Mg7Au2In (I4/mmm) by r²SCAN => incompressibility 55 GPa